First-principles data

At the r²SCAN+rVV10 level, Si0.5Ge0.5(100)-(2×1), with one H on each dimer atom, after adsorbing 3.3 HF per nm² (1.23 nm² cell) (remark: a rebuilt layer, which a real surface needn't reach; one random arrangement of the alloy; this method missed its lab check on level shifts) shows a slab VBM vs. vacuum of -5.45 eV and an E$_{LUMO}$ − E$_{vac}$ of the slab of -3.86 eV. According to DFT-r2SCAN, an O atom (neighbours Zn at 1.90 Å (which has 4 O), Zn at 1.94 Å (4 O), Zn at 2.06 Å (4 O), In at 2.28 Å (4 O); 3.19 Å from the defect) at an O vacancy holding one H (charge 0; as H on metal; the missing O was bonded to 1 In and 2 Zn; nearest metals In at 1.6 Å, Zn at 2.2 Å, Zn at 2.4 Å, Zn at 3.1 Å and Ga at 3.4 Å) in amorphous In-Ga-Zn oxide (In:Ga:Zn = 1:1:2) (remark: not checked against measurements; a learned potential made the glass; it may ionize in a larger cell; this form is never the stable one in HSE06) has a ¹⁷O Fermi contact term of -61.5 MHz, a smallest-magnitude ¹⁷O A-tensor principal component of -46.3 MHz, an intermediate-magnitude principal value of the ¹⁷O hyperfine tensor of -46.4 MHz and an oxygen-17 principal hyperfine parameter A of largest magnitude of -91.9 MHz. At the optB88-vdW//rev-vdW-DF2 level, NH$_{2}$(a) + O(a) → NH(a) + OH(a) on θ-CuAl$_{2}$(001) (Al-terminated) (remark: the same calculation in rev-vdW-DF2 missed its lab check; the saddle has no imaginary mode on a rigid slab) shows an E$_{a}$ relative to separately adsorbed reactants of 1.27 eV. According to DD-PBE0 on HSE06 geometries, a N–vacancy defect pair ($\mathrm{N_{O}}$–$\mathrm{V_{O}}$) in baddeleyite-type HfO$_{2}$ (charge 0, spin 1/2, on the O site with 4 Hf at a mean 2.20 Å and the O site with 3 Hf at a mean 2.08 Å, about C1 symmetry, nucleus: Hf with 7 O at 2.05 to 2.25 Å, 3.37 Å from the atom with the most spin) (remark: hardly checked against measurements for such a metal; the orbital term is left out, and may be large; the isotropic part lacks core polarization) has an isotropic hyperfine coupling constant of ¹⁷⁷Hf of 17.5 MHz and a ¹⁷⁷Hf anisotropic hyperfine parameter b (A∥ = a + 2b) of 0.44 MHz. At the PBEsol ΔSCF on r²SCAN+rVV10 geometries level, a Sc atom (bonded to 11 C, and to O of the surface) of intact adsorbed ScCp3 on α-cristobalite SiO$_{2}$(101) slab with single (Q3) silanols at a coverage of 4.9 nm⁻² (surface coverage 0.61 nm⁻²) (remark: not checked against measurements; partly dissociated, with a bond stretched by over 18%; less sure for a transition metal in a compound) shows a core-level Sc 2p3/2 binding-energy shift (relative to Sc bonded to 15 C in gaseous ScCp3) of -0.76 eV. According to RPBE//r²SCAN+rVV10, the reaction 1/2 F2(g) → F(surface) on F-adsorbed Mo(110) (θ = 1.2 F/nm², initially adsorbate-free surface) (0.84 nm² slab cell) (remark: r2SCAN+rVV10 missed its lab check) has an integral reaction energy at this coverage, averaged from zero coverage of -3.63 eV. At the B3LYP-D4/C-PCM level, the transition state in the aqueous cleavage of the Al-N bond of Al(OH)2(H2O)-NHAl(OH)2(H2O) (a cluster model of AlN) by water (helped by NH3) (3 further explicit waters, etchant at 1 mol/L, hydrolysis; at this point: Al-N breaks and H transfer) shows an interatomic distance r(Al-N) for the bond to the departing group of 2.803 Å and a magnitude of the imaginary frequency ν‡ of 109 cm^-1. According to HSE06 + one-dimensional multiphonon theory, Ru replacing Ga ($\mathrm{Ru_{Ga}}$) in GaAs (net magnetization 1 μB (q = 0), 2 μB (q = -1)) (remark: the spin is unsure; from an extrapolated curve; depends on where the coupling is taken; such values missed their lab check badly, and real capture can be far faster) has a direct non-radiative multiphonon capture cross-section for electrons at 300 K, defect initially in charge state 0 of 3.8e-19 cm², a direct non-radiative multiphonon capture cross-section for electrons at 150 K, defect initially in charge state 0 of 3.3e-19 cm², a direct non-radiative multiphonon capture cross-section for electrons at 450 K, defect initially in charge state 0 of 3.5e-19 cm², a direct multiphonon electron capture coefficient at 300 K for the defect in charge state 0 of 1.8e-11 cm³/s and an apparent activation energy for thermally activated electron capture, from σ$_{n}$(T) near 300 K, capture at charge 0 of 0.00 eV. At the HSE06 on r²SCAN geometries level, crystalline germanium (Fd-3m) with 3.4×10²⁰ cm⁻³ of arsenic impurities occupying 0.781% of the lattice sites (regularly spaced neutral dopants, constrained to the pristine r2SCAN cell, no SO coupling, CBM assigned to the L point) (remark: not checked against measurements) shows a conduction valley offset ΔE$_{Γ}$ from the band edge (undoped host) of -0.041 eV, a Γ-valley energy relative to the conduction band edge (doped minus undoped) of -0.021 eV, a height of the valley at 0.81 of the Γ-to-X distance above the bottom of the conduction band in the pure host of 0.322 eV and a Δ-valley shift with respect to the CB edge due to doping (valley at 0.81 of Γ→X) of 0.014 eV. At the DFT-r2SCAN level, Ti$_{2}$CS MAX phase (geometry optimized at the r²SCAN level) shows a ⟨v$_{F}$⟩ of 4.41 ×10⁵ m/s. At the HSE06 (partly with r²SCAN force constants) + T-matrix and Boltzmann transport level, the Ti interstitial ($\mathrm{Ti_{i}}$) in Si (q = +1, 3 unpaired spins, without phonon-carrier scattering) (remark: the same calculation in r2SCAN missed its lab check on dopants that give free carriers; leaves out scattering by the defect's spin or reorientation) shows a lattice heat conductivity for 1 × 10¹⁷ defects per cubic centimetre at 300 K of 174 W m⁻¹ K⁻¹, a k$_{L}$ (300 K, defect conc. 1e18 cm⁻³) of 172 W m⁻¹ K⁻¹, a phonon thermal conductivity at 300 K and a defect density of 1 × 10¹⁹ cm⁻³ of 158 W m⁻¹ K⁻¹, a k$_{ph}$ (300 K, defect conc. 1e20 cm⁻³) of 102 W m⁻¹ K⁻¹ and a phononic thermal conductivity at 300 K with 1 × 10²¹ defects per cubic centimetre of 42.0 W m⁻¹ K⁻¹. According to HSE06 on r²SCAN geometries, an O vacancy (charge +1; the missing O was bonded to 1 In, 1 Ga and 1 Zn; nearest metals Ga at 1.7 Å, Zn at 2.1 Å, In at 2.4 Å, Zn at 3.0 Å and Ga at 3.5 Å) in amorphous form of InGaZnO$_{4}$ (remark: not checked against measurements; a learned potential made the glass; this form is never the stable one in HSE06) has a second-moment width √M$_{2}$ of the full In, Ga and H ESR hyperfine envelope of 87.9 mT, an overall ESR hyperfine broadening from In, Ga and H nuclei (standard deviation σ, single dominant nucleus excluded) of 21.9 mT and an effective fraction of the ~170-atom cell over which the spin is delocalised (participation ratio) of 0.031.